DFT results

1. gaseous Cu(PMe3), name: (trimethylphosphine)copper: ωB97M-V//ωB97X-D3(BJ) Cu 4s share of the extra electron's orbital in the fragmented anion 97 %, root-mean-square radius of the extra electron's orbital in the fragmented anion 2.2 Å
2. gaseous CuCp(OH2), name: aqua(cyclopentadienyl)copper: ωB97M-V//ωB97X-D3(BJ) Cu 4s share of the extra electron's orbital in the fragmented anion 90 %, share of the extra electron's orbital in the fragmented anion that lies outside the free atoms' occupied shells 6 %, root-mean-square radius of the extra electron's orbital in the fragmented anion 2.2 Å
3. gaseous CuCp(thf), name: (cyclopentadienyl)(tetrahydrofuran)copper: ωB97M-V//ωB97X-D3(BJ) (remark: the ion is at best metastable) Cu 4s share of the extra electron's orbital in the fragmented anion 82 %, C 2p share of the extra electron's orbital in the fragmented anion 6 %, share of the extra electron's orbital in the fragmented anion that lies outside the free atoms' occupied shells 8 %, root-mean-square radius of the extra electron's orbital in the fragmented anion 2.2 Å